hcp copper, neutral vacancy (V_{Cu}), 36-atom cell, chemical potentials of the pure elements by r2SCAN (remark: doubtful) => formation energy E_f 1.05 eV; vs experimental value: Cu (Fm-3m): vacancy formation energy = 1.15 eV